{"compound": "interstitial O at the asymmetric 31° grain boundary (-5 -3 4)/(-3 2 1) in θ-CuAl2", "system": "site ranked 46 of 88 from the most stable by a learned potential, 0.91 solute atoms per nm²", "method": "RPBE", "remark": "not checked against measurements", "E_seg (vs. most stable site in bulk CuAl₂, negative = bound) [eV]": 0.93}